formula, system, theory, remark, ⁹¹Zr isotropic hyperfine coupling constant [MHz]
monoclinic zirconia, "N(O)-N(O) associate, charge +1, spin 1/2, on the O site with 3 Zr at a mean 2.09 Å and the O site with 3 Zr at a mean 2.09 Å, about C1 symmetry, nucleus: Zr with 6 O at 2.06 to 2.29 Å and 1 N at 2.21 Å, 2.21 Å from the atom with the most spin", r2SCAN on HSE06 geometries, the isotropic part is numerically unsure by about 3 MHz; the isotropic part lacks core polarization; in a test radical the isotropic part was over 25% off the all-electron value, 5.71